Computed values

1. OH-terminated amorphous HfO2 (6.7 OH nm⁻²), reaction O-H* + Hf(OtBu)4 → O-Hf(OtBu)3* + tBuOH (Hf(OtBu)4 = tetrakis(tert-butoxo)hafnium) at a full inhibitor layer of (dimethylamino)trimethylsilane (bound by SiMe3(NMe2) + H* → SiC3H9* + C2H7N; 2.5 per nm²), simulation cell cross-section 1.19 nm²: HSE06-D3(BJ)//r2SCAN+rVV10 (remark: not checked against measurements; a surface atom is drawn up, over an unknown barrier; an unconfirmed saddle; crowded by its periodic images; one patch of a glass that a learned potential made; the top may be a constrained point on the way into the layer) activation barrier (from the adsorbed state) 1.63 eV
2. clean Ru(0001), reaction MoO2(acac)2 → C10H13MoO6* + H* (by C-H scission; MoO2(acac)2 = bis(acetylacetonato)dioxomolybdenum), cell footprint 1.57 nm², gas pressure set to 10 Pa: transition-state theory on r2SCAN+rVV10 (remark: this method missed its lab check on sticking probabilities; a bond of the adsorbed molecule is much longer than in the gas; a structure isn't fully relaxed) log10 of the net rate per site in s⁻¹, ignoring competing reactions (150 °C) 4.2, log10 of the net rate per site in s⁻¹, ignoring competing reactions (250 °C) 4.1, log10 of the net rate per site in s⁻¹, ignoring competing reactions (350 °C) 4.1, log10 of the net rate per site in s⁻¹, ignoring competing reactions (450 °C) 4.0
3. amorphous SiO2 with 4.1 F per nm², reaction MoOCl4 → MoOCl3* + Cl* (opening one of the surface's Si-O bonds), 1.45 nm² cell, gas at 10 Pa: transition-state theory on optB88-vdW//r2SCAN+rVV10 (remark: r2SCAN+rVV10 missed its lab check on sticking probabilities; a higher saddle may lie on the way; one patch of a glass that a learned potential made; the slab has a lower form; with estimated vibrations) log10 of the rate constant of the reaction from the adsorbed state in s⁻¹ (250 °C) -0.6
4. Si-H/NH-terminated β-Si3N4(0001) (6.0 and 6.0 nm⁻², respectively), reaction Si-H* + MoCl5 → Si-Cl* + MoHCl4, cell footprint 1.50 nm², gas pressure set to 10 Pa: transition-state theory on r2SCAN+rVV10 (remark: this method missed its lab check on sticking probabilities; with estimated vibrations) log10 of the reverse rate constant in s⁻¹ (250 °C) 2.1, log10 of the reaction probability per collision (250 °C) -9.1
5. OH-terminated amorphous Al2O3 (7.2 OH nm⁻²), MoO2Cl2 adsorbed on a full inhibitor layer of (dimethylamino)dimethyl(3,3,3-trifluoropropyl)silane (bound by SiMe2(C2H4CF3)(NMe2) + H* → SiC5H10F3* + C2H7N; 1.8 per nm²), cell footprint 1.11 nm², gas pressure set to 10 Pa: transition-state theory on r2SCAN+rVV10 (remark: not checked against measurements; one patch of a glass that a learned potential made; the slab has a lower form; with estimated vibrations) log10 of the equilibrium fractional coverage by the intact molecule, ignoring reactions (400 °C) -10.0
6. TiN(111) terminated by a full O overlayer where the next N plane would sit, with one H per three O, reaction O-H* + Ru(EtCp)2 → O-Ru(EtCp)* + EtCpH (Ru(EtCp)2 = bis(ethylcyclopentadienyl)ruthenium) at a full inhibitor layer of 3-hexyne (bound by hexyne + H* → C6H11*; 3.1 per nm²), cell footprint 1.62 nm², gas pressure set to 10 Pa: transition-state theory on optB88-vdW//r2SCAN+rVV10 (remark: not checked against measurements; from a constrained structure, not a true saddle; with estimated vibrations) Arrhenius activation energy of the reaction from the adsorbed state (250 °C) 5.15 eV, log10 of the rate constant of the reaction from the adsorbed state in s⁻¹ (250 °C) -36.1, log10 of the reaction probability per collision (250 °C) -47.5
7. clean W(110), reaction [C4H9S]* + Hf(MeCp)2Me2 → Me* + [C4H9S]Hf(MeCp)2Me (Hf(MeCp)2Me2 = dimethylbis(methylcyclopentadienyl)hafnium) at a full inhibitor layer of butanethiol (bound by BuSH → C4H9S* + ½ H2; 6.1 per nm²), less one molecule per cell,, cell footprint 1.48 nm², gas pressure set to 10 Pa: transition-state theory on optB88-vdW//r2SCAN+rVV10 (remark: not checked against measurements; from a constrained structure, not a true saddle; the reference layer relaxed to a lower form; with estimated vibrations) log10 of the rate constant of the reaction from the adsorbed state in s⁻¹ (250 °C) -43.4
8. model native oxide of Mo: a-MoO3, 4.1 OH nm⁻², reaction Ru(EtCp)2 → C14H17Ru* + H* (by C-H scission, and then H2O leaves to the gas; Ru(EtCp)2 = bis(ethylcyclopentadienyl)ruthenium) at a full inhibitor layer of (dimethylamino)trimethylsilane (bound by SiMe3(NMe2) + H* → SiC3H9* + C2H7N; 2.7 per nm²), simulation cell cross-section 1.46 nm²: r2SCAN+rVV10 (remark: not checked against measurements; one patch of a glass that a learned potential made) reaction energy (from the separated reactants to the adsorbed products) -0.15 eV
9. clean Cu(111), pentakis(dimethylamido)tantalum adsorbed on a full inhibitor layer of aniline (bound by aniline → C6H6N* + ½ H2; 5.4 per nm²), cell footprint 1.48 nm², gas pressure set to 10 Pa: transition-state theory on rev-vdW-DF2//r2SCAN+rVV10 (remark: not checked against measurements; with estimated vibrations) log10 of the equilibrium fractional coverage by the intact molecule, ignoring reactions (250 °C) -11.2
10. clean Mo(110), MoO2Cl2 adsorbed on a full inhibitor layer of benzenethiol (bound by PhSH → C6H5S* + ½ H2; 2.0 per nm²), less one molecule per cell,, simulation cell cross-section 1.54 nm²: transition-state theory on rev-vdW-DF2//r2SCAN+rVV10 (remark: not checked against measurements; with estimated vibrations) Arrhenius activation energy of molecular desorption (400 °C) 4.20 eV, log10 of the rate constant of molecular desorption in s⁻¹ (250 °C) -22.4, log10 of the rate constant of molecular desorption in s⁻¹ (400 °C) -13.3, log10 of the rate constant of molecular desorption in s⁻¹ (550 °C) -7.6
11. bare TaN(100) (cubic, distorted), reaction HfCp2Cl2 → Hf(C5H5)2Cl* + Cl* (HfCp2Cl2 = dichlorobis(cyclopentadienyl)hafnium), cell footprint 1.54 nm², gas pressure set to 10 Pa: transition-state theory on optB88-vdW//r2SCAN+rVV10 (remark: r2SCAN+rVV10 missed its lab check on sticking probabilities; a structure isn't fully relaxed; its electronic state is in doubt; the ideal slab's distortion is peculiar to this cell; the product can fall back, so it assumes a further step that takes 1 s) log10 of the net rate per site in s⁻¹, ignoring competing reactions (150 °C) 2.0, log10 of the net rate per site in s⁻¹, ignoring competing reactions (250 °C) 1.6, log10 of the net rate per site in s⁻¹, ignoring competing reactions (350 °C) 1.4, log10 of the net rate per site in s⁻¹, ignoring competing reactions (450 °C) 1.2
12. Cu2O(100) with 5.6×10¹⁴ cm⁻² bridging OH (copper native oxide model), reaction Ru(EtCp)2 → C14H17Ru* + H* (by C-H scission, and then H2O leaves to the gas; Ru(EtCp)2 = bis(ethylcyclopentadienyl)ruthenium) at a full inhibitor layer of 3-hexyne (bound by hexyne + H* → C6H11*; 2.8 per nm²), simulation cell cross-section 1.43 nm²: optB88-vdW//r2SCAN+rVV10 (remark: not checked against measurements) reaction energy (from the separated reactants to the adsorbed products) 1.11 eV, reaction energy (from the separated reactants to the separated products) 1.10 eV